Simulation summary

CCSD(T)//ωB97X-D3(BJ) gives dissociative electron attachment to gas-phase TiF2 yielding TiF⁻ + F (remark: not checked against measurements) a reaction threshold energy from thermochemistry at 0 K of 5.50 eV.
PBE0-D3(BJ) on r²SCAN+rVV10 geometries gives the reaction Si-O + HF → Si-F + H-O of one molecule with one Si-O bond in Si30C10O55H30 model of organosilicate glass (SiCOH) with a methyl-to-silicon ratio of 1:3 (typical-bond average, N = 3) (remark: the same calculation in r2SCAN+rVV10 missed its lab check on reaction energies; the glass is a bond-switching model) an E(product) − E(empty glass) − E(free molecule) of 0.12 eV.
r²SCAN+rVV10 gives a surface Si atom (bonded to 3 Co and 2 Si, and to Cl of the adsorbate; level with the adsorbate-free surface's top heavy atom) beside reacted GeCl4 (split into Cl3Ge (on Co and Si) and Cl (on Co and Si)) on clean CoSi2(111) surface with Si–Co–Si trilayer termination (adsorbed at an areal density of 0.91/nm²) (remark: other products may be lower) a minimum Si–Co bond length of 2.25 Å, a max. Si-Co bond distance of 2.30 Å, a shortest Si-Si bond distance of 2.53 Å, a largest bonded Si–Si distance of 2.58 Å and a surface–adsorbate Si–Cl bond length of 2.22 Å.
DFT-HSE06 gives wurtzite ZnO with Na on 16.7% of the cation sites and Ga on 16.7% of the cation sites (stress-free, one quasi-random Zn32Na8Ga8O48 cell) (remark: not checked against measurements) a static dielectric tensor component ε_11 = ε_22 at constant strain (3 ∥ c) of 8.55 and a static dielectric constant along c at fixed strain of 8.98.
optB88-vdW//rev-vdW-DF2 gives the dissociation step *CH3NH2 → *CH3 + *NH2 on the (111) facet of Cu (remark: the same calculation in rev-vdW-DF2 missed its lab check) a barrier height from the adsorbed reactant to the transition state of 2.25 eV and a transition-state energy referenced to the vapor-phase reactant of 1.38 eV.
r²SCAN+rVV10 predicts that one Ga atom adsorbed on clean p(2×2)-reconstructed Si(100) with asymmetric dimers has a shortest adatom–Si bond length at the saddle point of the hop with the lowest activation energy of 2.48 Å, an adatom height at the transition state of the easiest hop, relative to the clean surface's outermost atom of 1.42 Å, a Bader charge at the transition state of the lowest-barrier hop of 0.36 e and a magnitude of the Hirshfeld atomic spin population N↑ − N↓ of the adatom at the easiest hop's saddle point of 0.12 μB.
r²SCAN+rVV10 gives the reaction O-H* + Hf(NMe2)4 → O-Hf(NMe2)3* + HNMe2 (Hf(NMe2)4 = tetrakis(dimethylamido)hafnium) at a full inhibitor layer of acetylacetone (enol) (bound by Hacac + OH* → C5H7O2* + H2O; 2.8 per nm²) on Cu2O(100) with a bridging OH density of 5.6 nm⁻², as a model of the native oxide on Cu (simulation cell cross-section 1.43 nm²) a d_TS(H–N), reacting atoms of 1.37 Å, a d_TS(Hf–O), reacting atoms of 2.15 Å, a d_TS(O–H), reacting atoms of 1.16 Å and a d_TS(Hf–N), reacting atoms of 2.31 Å.
harmonic transition-state theory on r²SCAN+rVV10//rev-vdW-DF2 predicts that the surface reaction NCCN_ads → CCN_ads + N_ads on single-crystal Ir(211) (remark: the same calculation in rev-vdW-DF2 missed its lab check on barriers) has a log10(k_1/s⁻¹), forward step, T = 200 °C of 7.3, a log10(k_1/s⁻¹), forward step, T = 300 °C of 8.4, a log10(k_1/s⁻¹), forward step, T = 400 °C of 9.1 and a log10 of the reverse reaction rate per site in s⁻¹ at unit coverages and 300 °C of -1.1.
r²SCAN+rVV10 on rescaled rev-vdW-DF2 geometries gives a single Si dopant replacing a host atom 2.2 Å under the Rh(111) surface (remark: the same calculation in rev-vdW-DF2 missed its lab check on pure metals; the slab may have a lower magnetic state) a substitution energy E_sub (Si on the Rh site, elemental solid reference states) of -1.68 eV and a segregation energy relative to the equivalent site 4.3 Å below the surface (negative if this site is favored) of -0.44 eV.
r²SCAN+rVV10 gives a Pca2_1 HfO2 (111) slab in vacuum (5 cation layers) (polar c axis, +1.5% in-plane biaxial strain, 1 OH⁻ on the P+ face and 1 H⁺ on the P− face per 46 Å²) (remark: not checked against measurements) a bulk stress σ_xx at the same strain (x along the 7.21 Å in-plane cell edge, tension positive) of 5.54 GPa, an in-plane stress perpendicular to the 7.21 Å cell edge in the bulk crystal at the same strain (tensile positive) of 5.96 GPa, an absolute in-plane shear stress of the equally strained bulk along the 7.21 Å lattice vector of 0.56 GPa, a surface stress f_xx (x along the 7.21 Å cell edge, tensile > 0) of 3.48 N/m, a surface stress f_⊥ (perpendicular to the 7.21 Å cell edge, positive for tension) of 2.77 N/m and a shear surface stress abs(f_12) (axis 1 along the 7.21 Å lattice vector) of 0.66 N/m.
DFT-PBEsol predicts that the band of the symmetric N-H stretch of hydrogen-bonded NH2 bonded to two Si (one mode per cell) at the reacting site after the step N-MoF5* + NH3 → N-MoF4(NH2)* + HF (earlier: MoF6 binds at N-H and loses F as HF; one surface proton had also moved) on β-Si3N4(0001) surface terminated with 6.0 NH2 and 6.0 NH per nm² (supercell cross-section 1.5 nm²) (remark: not checked against measurements; the product may have lower forms) has an integrated IR absorption intensity per cell, polarised along the surface normal of 8.9 km/mol.
DFT-r2SCAN gives an O atom (bonded to 2 In, 1 Ga and 1 Zn; 3.59 Å from the defect) at an O vacancy (charge 0; the missing O was bonded to 3 In; nearest metals In at 1.9 Å, In at 2.0 Å, In at 2.1 Å, Zn at 2.9 Å and Ga at 3.4 Å) in melt-quenched amorphous InGaZnO4 (quench rate 3 K/ps) (remark: such values missed their lab check; a learned potential made the glass) an electric quadrupole coupling constant C_Q of the O-17 nucleus of -2.30 MHz and a quadrupolar asymmetry parameter η_Q of 0.41.
CCSD(T)//ωB97X-D3(BJ) predicts that electron-impact ion-pair formation from gas-phase GeH2(GeH3) giving GeH(GeH3)⁺ and H⁻ (remark: not checked against measurements) has a reaction threshold energy from thermochemistry at 0 K of 10.05 eV.
rev-vdW-DF2 predicts that Al_ad on Mo(110) (remark: this method missed its lab check) has an E_f vs. bulk Al of -0.53 eV.
r²SCAN ΔSCF on r²SCAN+rVV10 geometries gives a C atom (in C8H20N2Si; bonded to N and 3 C; C-N 1.51 Å, C-C 1.52 to 1.53 Å) of reacted SiH2(NHtBu)2 (split into C8H21N2Si (on Ru) and H (on Ru)) on uncovered (0001) face of ruthenium (adsorbed at an areal density of 0.63/nm²) (remark: its lab check passed, but had no case like this; other products may be lower) a binding energy of the C 1s photoemission line (zero at the Fermi level, calibrated using one measured line) of 286.05 eV.
HSE06 on r²SCAN geometries gives Nb-doped In2O3 (Ia-3, 6.25% of In sites substituted, 1.9×10²¹ cm⁻³) (periodic neutral impurity centers of point group 2, first coordination shell of 6 O, pristine r2SCAN lattice vectors, non-SOC calculation) (remark: not checked against measurements; another form is close in energy, and other methods may prefer it) a mean energy of the second-lowest majority-spin Nb d level in the conduction band (above the valence band edge) of 5.30 eV, a bottom of the second-lowest majority-spin Nb d level in the conduction band (above the valence band edge) of 5.21 eV, a top of the second-lowest majority-spin Nb d level in the conduction band (above the valence band edge) of 5.38 eV, a filling of the second-lowest majority-spin Nb d level in the conduction band of 0.0 % and a share on Nb of the second-lowest majority-spin Nb d level in the conduction band of 65 %.